Computed values

SnGeSi₂O₈ (Immm) by r2SCAN+D3(BJ) (remark: doubtful: it includes the strain energy of another functional's geometry) → mixing energy relative to GeSiO₄ and SnSiO₄ in the Cmmm structure 23.44 meV atom⁻¹